Calculated properties

Formula & Space group & System & Method & Result \\
\hline
monoclinic sodium technetium bromide Na2TcBr6 & #14 & - & r2SCAN+rVV10 & root mean square displacement (RMSD) of Na along the crystallographic a axis at 298 K 0.192 angstrom; rms displacement of Na along the b axis at 298 K 0.180 angstrom; √⟨u_c²⟩ of Na at 298 K 0.233 angstrom; root mean square displacement (RMSD) of Tc along the crystallographic a axis at 298 K 0.130 angstrom; rms displacement of Tc along the b axis at 298 K 0.121 angstrom; √⟨u_c²⟩ of Tc at 298 K 0.122 angstrom \\
FeSi-type RuSi & #198 & free carriers (electrons) & HSE06 + SOC & absolute Seebeck coefficient S(T = 300 K) at doping level N = 1e+18 cm⁻³ -782 μV/K; absolute Seebeck coefficient S(T = 300 K) at doping level N = 1e+19 cm⁻³ -584 μV/K; absolute Seebeck coefficient S(T = 300 K) at doping level N = 1e+20 cm⁻³ -385 μV/K; absolute Seebeck coefficient S(T = 300 K) at doping level N = 1e+21 cm⁻³ -188 μV/K \\